crystal & space group & case & functional & remark & result \\
\hline
an adatom of Cl on free-standing monolayer PdS2 (pentagonal) & - & - & r2SCAN+rVV10 & not checked against measurements & ΔH$_f$(q = 0) vs Cl$_2$ gas -0.14 eV \\
decomposition of surface-bound CH into carbon and H adatoms on W(110) & - & - & rev-vdW-DF2 & not checked against measurements & Δ$_r$E for separately adsorbed species 0.11 eV \\
bare Cu(111) & - & reaction [C2H4]H* + RuO4 → [C2H4]ORuO2(OH)* at a full inhibitor layer of iodoethane (bound by EtI → C2H5* + I*; 2.7 per nm²), 1.48 nm² cell, gas at 10 Pa & transition-state theory on r2SCAN+rVV10 & not checked against measurements; an upper limit; with estimated vibrations & log10 of the net rate per site in s⁻¹ at 150 °C, ignoring competing reactions 4.3; log10 of the net rate per site in s⁻¹ at 250 °C, ignoring competing reactions 4.3; log10 of the net rate per site in s⁻¹ at 350 °C, ignoring competing reactions 4.2 \\
bare Mo(110) surface & - & surface Mo atom (bonded to 10 Mo, and to C of the adsorbate; level with the adsorbate-free surface's top heavy atom) beside intact adsorbed 1,2,4-triazole, coverage = 0.89/nm2 & r2SCAN ΔSCF on r2SCAN+rVV10 geometries & its lab check passed, but had no case like this & BE(Mo 3d5/2) relative to the Fermi edge with single-line experimental calibration 227.70 eV; Mo 3d5/2 chemical shift referenced to the substrate's own Mo 3d5/2 line -0.20 eV; Mo 3d5/2 core-level shift excluding final-state screening, relative to the same line of the substrate -0.09 eV; final-state (screening) contribution to the Mo 3d5/2 binding energy shift from the substrate line -0.11 eV \\
Ru(10$\bar{1}$1) with adsorbed CHCC(C)CC & - & - & rev-vdW-DF2 & - & net Bader charge of the adsorbate -1.53 e; adsorption-induced work function change at a coverage of one adsorbate per 0.93 nm² -0.19 eV; harmonic ν$_{max}$ of the adsorbate 3055 1/cm \\
normal In-O bond near the amorphous SiO$_2$/amorphous InGaZnO$_4$ interface (model 2) & - & 0.2 Å into the amorphous SiO2 from interface 2, total charge 0, reaction: In-O + H2O → In-OH + H-O & RPBE & one path at one site in one model; the bonds that change differ from those named; not checked against measurements & apparent reaction barrier measured from the isolated neutral site and gaseous H$_2$O 1.44 eV; FS energy referenced to the separated reactants, neutral site and gas-phase H$_2$O 1.07 eV \\
otherwise H-covered Ge(110) & - & band of the Ge-H stretch of GeH bonded to three Ge (2 modes per cell) at the reacting site after the step GeH4(g) → GeH3* + H* (at two bonded surface atoms (bare Ge and bare Ge)), 1.4 nm² cell & r2SCAN+rVV10 & not checked against measurements; this method's intensities are noisy on Si and Ge, and weak ones by twofold or more; the product may have lower forms & IR band intensity per simulation cell (electric field along the surface normal) 22 km/mol \\
4H-SiC & - & interstitial fluorine atom, 4H polytype, charge -1, C3v symmetry, local vibrational mode: the 2nd highest of 2 found about its light atoms, mostly of atoms other than the defect's F, 2-fold degenerate, in a phonon gap & HSE06 at r2SCAN's lattice & its lab check passed, but had no case like this; further local modes may be missing & harmonic frequency ω 718 1/cm \\
glassy La$_2$Si$_2$O$_7$ & - & reaction La-O + HF → La-F + H-O of one molecule with one La-O bond, for cleavage of one 2.36 Å bond chosen for its low transition- and final-state energies, with attack on La bound to 7 O and the leaving O bridging 3 La at 109° and 110° to the cleaved bond & PBE0-D3(BJ) on r2SCAN+rVV10 geometries & the same calculation in r2SCAN+rVV10 missed its lab check on reaction energies; a learned potential made the glass; other bonds change too; the search is unsure in glasses with a metal; the molecule falls apart with no barrier; the attacked bond doesn't fully break & Δ$_r$E relative to the infinitely separated molecule and glass, negative if exoergic -2.46 eV \\
the gas-phase ion-pair formation e⁻ + Rh(acac)(C2H4) → Rh(C2H4)⁺ + acac⁻ + e⁻ & - & acac: acetylacetonato & PBE0-D3(BJ)//ωB97X-D3(BJ) & not checked against measurements & minimum energy thermochemically required for the reaction at 0 K 7.78 eV \\
reaction Ti(C2H5)CpCl2* → Ti(C2H4)CpCl2* + H* on Al-terminated γ-TiAl(110) & - & - & harmonic transition-state theory on rev-vdW-DF2 & this method missed its lab check on barriers; the barrier may be too low, as DFT didn't follow the whole path; the barrier may be far too high, as the path may not begin at the reactant's lowest pose & lg(k$_{fwd}$/s⁻¹) at 200 °C 2.6; lg(k$_{fwd}$/s⁻¹) at 300 °C 4.3; lg(k$_{fwd}$/s⁻¹) at 400 °C 5.5; log10 of the backward rate constant in site⁻¹ s⁻¹ at 300 °C and unit coverages 5.4 \\
3R-MoS2 & R3m & Nb on Mo's site & DD-RSH-CAM + a hydrogenic model with r2SCAN's band mass & less sure for a partly filled d or f shell; this method missed its lab check & (0/1-) CTL above the VBM 0.08 eV; (0/1-) CTL below the CBM 1.30 eV \\
sigma 9 asymmetric [1$\bar{1}$0] tilt boundary between the (111) and ($\bar{1}$$\bar{1}$5) faces of two fcc Ir grains & - & - & PBEsol + SOC + Landauer transport & the same calculation in r2SCAN missed its lab check & specific resistance 0.539 fΩ m²; mean reflection coefficient for electrons arriving from the (111) grain 48.6 %; mean reflection coefficient for electrons arriving from the ($\bar{1}$$\bar{1}$5) grain 51.9 %; conductance per area from the Landauer formula 0.9324 ×10¹⁵ S/m² \\
zinc-blende GaAs & F-43m & Cl on As's site, neutral, Cl relaxed off the site, 1e20 defects/cm³ & PBEsol (partly with r2SCAN force constants) + T-matrix and Boltzmann transport & the same calculation in r2SCAN missed its lab check; rough, as an atom is too loosely held to be harmonic & loss of lattice thermal conductivity (LTC) at 300 K 67 %; increase in inverse thermal conductivity at 300 K 56 m K/kW \\
nonpolar layered hexagonal Al$_{0.75}$Sc$_{0.25}$N in which the layers are held flat, zinc substitutes for 12.5% of the cations and 4.17% of the nitrogen sites are left empty to compensate & - & unstressed, disorder represented by a single Al$_{30}$Sc$_{12}$Zn$_6$N$_{46}$ quasirandom cell & LDA & the same calculation in HSE06 missed its lab check & theoretical energy band gap (counting any defect levels) 0.23 eV \\
Ir_3 supported on Si(100)(2×1)-Cl, two Cl per dimer (one on each dimer atom) & - & energetically lowest form found, including reactive binding to the surface & r2SCAN+rVV10 & this method missed its lab check; may include a change of the surface itself; an atom lies within the surface; it reacts with the surface, and a lower structure may well be missing & E/atom above the bulk metal 1.15 eV; per-atom atomization energy of the supported cluster, to free atoms and the bare surface 6.42 eV \\
amorphous indium zinc oxide with an atomic In:Zn ratio of 1:3 & - & H atom (neighbours Zn at 1.73 Å (which has 4 O), Zn at 2.13 Å (5 O); nearest O at 2.12 and 2.66 Å) with the most spin in its sphere at interstitial H (charge 0; as H on metal; nearest metals Zn at 1.7 Å, Zn at 2.1 Å, Zn at 2.8 Å, Zn at 3.0 Å and Zn at 3.1 Å) & HSE06 on r2SCAN geometries & a learned potential made the glass; the structure isn't a minimum in HSE06; this form is never the stable one in HSE06 & spin-up minus spin-down s-electron count in the atomic PAW sphere 0.256 electrons \\
non-crystalline In–Ga–Zn oxide with [In]:[Ga]:[Zn] = 2:1:1 & - & O atom (bonded to 3 In; 3.78 Å from the defect) at an O vacancy holding two H (charge 0; as two H on metals; the missing O was bonded to 3 In and 1 Zn; nearest metals In at 2.0 Å, In at 2.2 Å, In at 2.3 Å, Zn at 3.1 Å and Ga at 3.6 Å) & r2SCAN & not checked against measurements; a learned potential made the glass; with the core hole its sign may differ & O 1s BE shift (initial state only) vs. mean O BE of the defect-free film -0.29 eV; initial-state O 1s core-level binding energy shift relative to the same atom in the defect-free structure 0.09 eV \\
unsupported (110) nanosheet comprising 8 cationic layers of m-HfO$_2$ (P21/c) & - & 3 substitutional (NH)_O per 38 Å² of each surface & r2SCAN+rVV10 & not checked against measurements & relative change in interlayer spacing from the bulk value for cation layers 1 and 2 (layer 1 at the surface, mean of the two faces) -8.9 %; relative change in interlayer spacing from the bulk value for cation layers 2 and 3 (layer 1 at the surface, mean of the two faces) 1.4 %; relative change in interlayer spacing from the bulk value for cation layers 3 and 4 (layer 1 at the surface, mean of the two faces) -0.8 %; relative change in interlayer spacing from the bulk value for cation layers 4 and 5 (layer 1 at the surface, mean of the two faces) 0.6 % \\
gas-phase dissociative electron attachment e⁻ + AlCl2(OSiMe3) → AlCl(OSiMe3)⁻ + Cl & - & - & B2GP-PLYP-D3(BJ)//ωB97X-D3(BJ) & not checked against measurements & minimum energy thermochemically required for the reaction at 0 K 3.01 eV \\
a rearranged form of amorphous SiO2 with OH, after adsorbing 0.7 HF per nm² & - & 1.45 nm² cell & r2SCAN+rVV10 & a rebuilt layer, which a real surface needn't reach; from a provisional projection; one patch of a glass that a learned potential made & mean ICOHP of the intact O–Si back bonds before modification, for surface O bonded to 1 H of the added atoms -8.69 eV; final-state average ICOHP of the unbroken back bonds to Si of surface O atoms having 1 added H neighbours -8.96 eV \\
zinc blende InP & #216 & nitrogen at the phosphorus position, charge 0, Td symmetry, atom: the defect's N, with 4 In as neighbours & r2SCAN & - & largest wavenumber from the one-atom partial Hessian (rest of the lattice frozen) 425 1/cm; ν̃_E (intermediate-stiffness axis, all other atoms fixed) 425 1/cm; ν̃_E (softest axis, all other atoms fixed) 425 1/cm \\
SiHCH3 adsorbed on Co/Si-terminated CoSi2(110) & - & - & rev-vdW-DF2 & - & closest Si(ads)–Co(surf) contact 2.25 Å; shortest adsorbate-surface Si-Si bond length 2.44 Å; closest H(ads)–Co(surf) contact 1.60 Å; r(C–H) within the adsorbate 1.10 Å; r(C–Si) within the adsorbate 1.88 Å; r(Si–H) within the adsorbate 1.76 Å \\
gas-phase dissociative ionization e⁻ + BMe2(OSiMe3) → BMe2 + OSiMe3⁺ (rearranged) + 2 e⁻ & - & - & r2SCAN-D4//ωB97X-D3(BJ) & not checked against measurements & minimum energy thermochemically required for the reaction at 0 K 12.21 eV \\
electron-impact cracking of C$_2$H$_5$F gas to C$_2$H$_5$⁺ + F + 2e⁻ & - & parent molecule: fluoroethane & ωB97M-V//ωB97X-D3(BJ) & - & minimum energy thermochemically required for the reaction at 0 K 12.82 eV \\
ScOsB$_2$ & #62 & geometry optimized at the r²SCAN level, axis convention b < a < c & HSE06 & - & Sharvin conductance per unit area through the (001) plane 0.197 ×10¹⁵ S/m²; Sharvin conductance per unit area through the (100) plane 0.206 ×10¹⁵ S/m²; Sharvin conductance per unit area through the (010) plane 0.198 ×10¹⁵ S/m²; Sharvin conductance per unit area through the (110) plane 0.206 ×10¹⁵ S/m²; Sharvin conductance per unit area through the (101) plane 0.198 ×10¹⁵ S/m²; Sharvin conductance per unit area through the (011) plane 0.192 ×10¹⁵ S/m² \\
the gas-phase reaction VO(NMe2)3 → V(O)H(NMe2)2 + MeN=CH2 & - & - & transition-state theory on CCSD(T)//PBE0-D3(BJ) & not checked against measurements & log10 of the high-pressure-limit rate constant in s⁻¹ at 200 °C -10.1; log10 of the high-pressure-limit rate constant in s⁻¹ at 300 °C -6.0; log10 of the high-pressure-limit rate constant in s⁻¹ at 400 °C -3.1 \\
[MoO$_3$(C$_2$H$_4$O$_2$)]²⁻ anion in water & - & distorted trigonal bipyramidal, singlet, ligand bound by 2 alcohol O; ligand, in any protonation state: ethylene glycol & B3LYP-D4/C-PCM with no outer waters & - & shortest bond length from Mo to the ligand's alcohol O 2.042 Å; longest bond length from Mo to the ligand's alcohol O 2.096 Å; shortest bond length from Mo to oxo 1.753 Å; longest bond length from Mo to oxo 1.773 Å \\
the gas-phase ligand exchange TaF5 + Si2H6 → TaHF4 + SiH3SiH2F & - & - & transition-state theory with Eckart tunneling on PW6B95-D3(BJ)//ωB97X-D3(BJ) & not checked against measurements & log₁₀ of the rate coefficient in cm³ molecule⁻¹ s⁻¹ at 100 °C in the high-pressure limit -23.2; log₁₀ of the rate coefficient in cm³ molecule⁻¹ s⁻¹ at 200 °C in the high-pressure limit -21.3; log₁₀ of the rate coefficient in cm³ molecule⁻¹ s⁻¹ at 300 °C in the high-pressure limit -20.0; log₁₀ of the rate coefficient in cm³ molecule⁻¹ s⁻¹ at 400 °C in the high-pressure limit -19.1 \\
non-crystalline In–Ga–Zn oxide with [In]:[Ga]:[Zn] = 1:2:1 & - & O atom (neighbours Ga at 1.84 Å (which has 4 O), Zn at 1.95 Å (4 O), Ga at 1.98 Å (5 O)), defect-free, melt-quenched sample 4, broadened by 1 eV, energy scale aligned to the experimental peak of ZnO & r2SCAN with half a core hole & such values missed their lab check; a learned potential made the glass & O K-edge absorption threshold (taken at a cross-section of 0.25 Mb) 532.54 eV; intensity-weighted mean energy of the O K-edge absorption (528–548 eV) 539.05 eV; photon energy of the 1st of 5 absorption maxima at the oxygen K edge 534.4 eV; hν at the 2nd of 5 O K-edge absorption maxima 537.6 eV; hν at O K-edge XAS peak 3 of 5 539.5 eV; X-ray absorption peak energy E$_p$ (O K edge, 4th of 5 peaks) 542.4 eV \\
tetragonal BaTiO$_3$ with a 180° domain wall parallel to (100) & - & at -3% biaxial strain perpendicular to the polar axis & r2SCAN+rVV10 & not checked against measurements & areal energy density of the domain wall 33.1 mJ/m²; domain-wall motion barrier per unit wall area 168.9 mJ/m²; zero-barrier field for rigid domain-wall motion at 0 K 9.0 MV/cm; polarization difference across the domain wall 107.1 μC/cm2; expansion perpendicular to the domain wall 2 pm; largest Bloch-like polar displacement in the wall 0.000 Å \\
isolated neutral He–Cr diatomic system & - & Φ = V/V$_C$, with V$_C$ the bare-nucleus Coulomb repulsion, lowest electronic state found & scalar-relativistic r2SCAN & not checked against measurements & V(r)/[Z₁Z₂e²/(4πε₀r)] at a separation of 0.25 Å 0.268; V(r)/[Z₁Z₂e²/(4πε₀r)] at a separation of 0.3 Å 0.214; V(r)/[Z₁Z₂e²/(4πε₀r)] at a separation of 0.35 Å 0.171; V(r)/[Z₁Z₂e²/(4πε₀r)] at a separation of 0.4 Å 0.138; V(r)/[Z₁Z₂e²/(4πε₀r)] at a separation of 0.45 Å 0.112; V(r)/[Z₁Z₂e²/(4πε₀r)] at a separation of 0.5 Å 0.0926 \\